Computed values

We ran HSE06 ΔSCF on r2SCAN+rVV10 geometries on a surface Si atom (bonded to 5 O; 2.0 Å below the adsorbate-free surface's top heavy atom) beside reacted SiHCl3 (split into Cl3Si (on O) and H (on Si)) on dehydrated amorphous SiO2 surface exposing strained silicon atoms and bearing 1.4 free OH groups per square nanometer (0.69 nm⁻² coverage) (remark: its lab check passed, but had no case like this; one small patch, and a learned potential made the glass; the surface is metastable, as it has a lower form; other products may be lower) and found that its core-level Si 2p3/2 binding energy (from the vacuum level of the adsorbate-free surface, calibrated to one measured line) is 109.67 eV and its core-level Si 2p3/2 binding-energy shift (relative to the substrate's own line) is 0.82 eV.

When a surface Si atom (bonded to 3 Si, and to Mo of the adsorbate; 0.1 Å above the adsorbate-free surface's top heavy atom) beside the adsorbed product of the step Si-H* + Mo(NtBu)2(NMe2)2 → Si-Mo(NtBu)2(NMe2)* + HNMe2 on hydrogen-passivated Si(100)-2×1 surface with a single H on every dimer atom (0.85 nm⁻² coverage) is calculated with HSE06 ΔSCF on r2SCAN+rVV10 geometries (remark: its lab check passed, but had no case like this; the product may have lower forms), the core-level Si 2p3/2 binding energy (from the vacuum level of the adsorbate-free surface, calibrated to one measured line) is 103.80 eV and the core-level Si 2p3/2 binding-energy shift (relative to the substrate's own line) is -0.11 eV.